Computed values

[PBEsol] Hg3SeTe5Zn3 (P31m): volume = 30.2 Å³/atom
[PET-OMat-S (machine-learned potential)] TaTiSi2 (Pmc21), (010) surface, 10.0 Å film: surface energy = 2.45 J/m2